First-principles data

Compound, Space group, System, Functional, Remark, Result, observed
α-elemental nitrogen, No. 205, -, HSE06+D3, doubtful: the result may have an error that comes from the set-up or the analysis, lowest zone-center optical phonon frequency (negative if imaginary) -31.98 cm⁻¹, -
AuAg3TeSe, No. 146, "+1.6% biaxial strain in the (0001) plane, other dimensions held", M08-HX, -, theoretical band gap 3.71 eV, -
MoCr3W2, No. 38, -, DFT (r2SCAN), -, average volume per atom 13.7 Å3/atom, -
Rb2VCl3F, Immm, -, hybrid DFT (HSE06), not the ground state, magnetic moment 0.43 Bohr magnetons per atom, -
Ga4NAs2Sb, No. 121, at 1.5 GPa, GLLB-SC, -, theoretical smallest direct gap 0.789 eV, -
Ru5TaSi4, No. 123, +0.75% biaxial strain in the (110) plane, DFT-PBEsol, -, lowest zone-center optical phonon frequency (negative if imaginary) 36.65 cm⁻¹, -
BeCu2, I4/mmm, -, AM05, without LO-TO splitting, ω_max(Γ) 470 cm⁻¹, -
6H-ZnS, P63mc, -, hybrid DFT (HSE06), -, theoretical band gap 3.41 eV, band gap = 3.84 eV (6H)
La2OSe2, No. 72, -, hybrid DFT (HSE06), -, lattice parameter a 6.632 Å; unit cell dimension b 12.10 Å; c 6.061 Å; crystal density 6.168 g/cm^3; average nearest-neighbor distance 2.644 Å, -
In2Cs, No. 74, -, DFT (LDA), -, lowest zone-center optical phonon frequency (negative if imaginary) 41.71 cm⁻¹, -
Au2Ca2PSb, No. 156, at 2 GPa, SevenNet-l3i5 (machine-learned potential), -, lowest zone-center optical phonon frequency (negative if imaginary) 52.46 cm⁻¹, -
Ti2SSeTe2, No. 156, -1.2% biaxial strain in the (0001) plane, rVV10, -, density of electronic states g(E) within roughly 0.2 eV on either side of the Fermi level 0.499 states/eV per atom; E_strain 2.550 meV/atom; mean biaxial stress (tension positive) -1.349 GPa, -
Cd7S2Se2Te3, No. 160, -, DFT-PBEsol, without LO-TO splitting, ω_max(Γ) 272 cm⁻¹, -
MgCuO2, Cmme, +1.5% uniaxial strain along [010], DFT-PBEsol, -, average volume per atom 9.4 Å3/atom, -
InScYN3, No. 107, "+1.6% biaxial strain in the (001) plane, other dimensions held", DSH, -, theoretical smallest direct gap 1.955 eV, -
B2 GaCo, No. 221, -, DFT-PBEsol, -, EPC constant λ 0.124; electron MFP at 300 K 28.51 nm, -